When adjacent substitutional niobium (on the molybdenum site) and fluorine (on the sulfur site) in free-standing monolayer 2H-MoS2 is calculated with hybrid DFT (HSE06) (remark: such sites, shapes and spins missed their lab check), the minimum Nb–F distance for defect charge 0 is 2.20 Å, the QB(Nb) at q = 0 is 1.76 e, the minimum F–Mo distance for defect charge 0 is 2.19 Å, the QB(F) at q = 0 is -0.74 e, the spin magnetic moment per supercell, charge state -1 is 1 Bohr magnetons and the minimum Nb–F distance for defect charge -1 is 2.14 Å.